Calculated properties

With GGA-PBEsol, we obtain for the Cd(Pd) defect (site 3 of 3) in Pd5PtGeSi2 in Amm2, no. 38 (1 in every 20 substituted) an energy of substitution of 1.07 eV.
Calculations on the Br(I) defect (site 1 of 2) in a sheet of ZrI2 (1 in every 24 substituted) with LDA yield a valence band maximum below the vacuum level of 4.36 eV.
Calculations on the La(i)^0 defect in AlCrLa3S7 in P63, no. 173 (24-atom host supercell) with HSE (remark: doubtful: the moment doesn't fit the electron count, so bands are partly filled on this k-mesh) yield a calculated largest spacing between adjacent energy levels near the Fermi level of 0.579 eV, a calculated ε(lowest unoccupied) − ε(highest occupied) of 0.000 eV, a total spin magnetic moment of the cell of 8 μ_B and a largest local spin magnetic moment μ_spin of 4.004 μ_B.
Calculations on RuAl12 in Im-3 with GGA-PBEsol (remark: without LO-TO splitting) yield a highest-frequency Γ mode without LO–TO splitting of 382 cm⁻¹.
Calculations on Zr2Ni4GaSb in P-3m1 with r²SCAN yield a formation energy of -0.60 eV atom⁻¹.
With HSE, we obtain for the (110) surface plane of ordered Hf0.75Zr0.25C in P4/mmm, no. 123 (9.2 Å thick film) a density of states within about 0.2 eV of the Fermi energy of 0.099 states/eV per atom.
With GGA-PBEsol, we obtain for the (101) surface plane of PdFe4Hf5 in P4/mmm, no. 123 (9.1 Å thick film) an E_vac − E_F of 4.03 eV.
With MACE-MPA-0 (machine-learned potential), we obtain for La8Pd2Se2SO3 in C2/m a v_t (polycrystal) of 1.960 km/s and a Debye characteristic temperature from elastic data of 229.1 K.
Calculations on Ta2Zr4SiC4 in C2/m, no. 12 with MACE-MPA-0 (machine-learned potential) yield a formation energy of -0.58 eV atom⁻¹.
Calculations on the Hf(V) defect in cubic V2ZrO7 in Pa-3, no. 205 (1 in every 8 substituted) with r2SCAN+D3(BJ)-ATM yield a total spin magnetic moment of the cell of 1 μ_B and a largest local spin magnetic moment μ_spin of 0.098 μ_B.
With HSE12s, we obtain for the (111) surface plane of Ag2Pd6B in Fm-3m, no. 225 (13.9 Å thick film) a calculated E_g of 0.00 eV.
With LDA, we obtain for the (0001) surface plane of Ga2Zn2Pt2Sc in R-3m, no. 166 (13.8 Å thick film) an E_vac − E_F of 4.12 eV.